Computed values

Q: What does r²SCAN give for AuSbTeO6 [C2]?
A: The net magnetization is 0.00 μB per atom.

Q: What does r²SCAN give for ThAgAsO [P4/mmm]?
A: The net magnetization is 0.00 μB per atom.